Computed values

ZrScRh10 (space group C2/m), -1.5% uniaxial strain along [100] by PET-OMAD-S (machine-learned potential) (remark: without LO-TO splitting) => highest optical phonon frequency at Γ 261 1/cm
Al5N3P2 (space group R-3m) by r2SCAN (remark: without LO-TO splitting) => highest optical phonon frequency at Γ 709 1/cm
Ag2Pt5Pd (space group Immm), uniaxially strained by +1.6% along [001], zero transverse strain by EAM (force field) (remark: without LO-TO splitting) => highest optical phonon frequency at Γ 214 1/cm
Ba2Pt2Zn (space group R-3m), on the lattice of Ba2Rh2Zn by r2SCAN (remark: without LO-TO splitting) => highest optical phonon frequency at Γ 166 1/cm
Si (space group Ia-3), +1% biaxial strain in the (110) plane by SCC-DFTB (tight binding) (remark: without LO-TO splitting) => highest optical phonon frequency at Γ 461 1/cm; vs measured: unstrained Si (diamond, Fd-3m): highest zone-centre phonon = 521 cm⁻¹ (Raman scattering)
ordered Sc0.625Al0.375N (space group Immm) by r2SCAN (remark: without LO-TO splitting) => highest optical phonon frequency at Γ 716 1/cm
Ag2CaGe2 (space group I4/mmm), uniaxial strain ∥ [110]: +2% by r2SCAN (remark: without LO-TO splitting) => highest optical phonon frequency at Γ 257 1/cm
L12 CdPt3, at the lattice parameters of Pt3Ag by HISS (remark: doubtful: differences from other cells or methods may come from unequal k-meshes, smearings or other settings; without LO-TO splitting) => highest optical phonon frequency at Γ 209 1/cm
ordered Hg0.4Zn0.6Se0.8Te0.2 (space group R3m), -0.5% isotropic strain within the (0001) plane by r2SCAN (remark: without LO-TO splitting) => highest optical phonon frequency at Γ 230 1/cm
AcSBr (space group P4/nmm), uniaxial strain ∥ [001]: -1.2% by PBEsol (remark: without LO-TO splitting) => highest optical phonon frequency at Γ 252 1/cm
Pb2H2O2ClBr (space group P3m1) by PBEsol (remark: without LO-TO splitting) => highest optical phonon frequency at Γ 3579 1/cm
GePb2Te3 (space group P-3m1) by vdW-DF3-opt1 (remark: without LO-TO splitting) => highest optical phonon frequency at Γ 128 1/cm
NiHf (space group P21/m) by SevenNet-l3i5 (machine-learned potential) (remark: doubtful; without LO-TO splitting) => highest optical phonon frequency at Γ 193 1/cm
BaSrCa2Cu (space group P4/mmm) by PET-OMat-S (machine-learned potential) (remark: without LO-TO splitting) => highest optical phonon frequency at Γ 177 1/cm
BaSnF6 (space group Fm-3m), +1.6% biaxial strain in the (001) plane by HSE06 (remark: without LO-TO splitting) => highest optical phonon frequency at Γ 590 1/cm
Rh2PdSi2 (space group P4/mbm) by PBEsol (remark: without LO-TO splitting) => highest optical phonon frequency at Γ 460 1/cm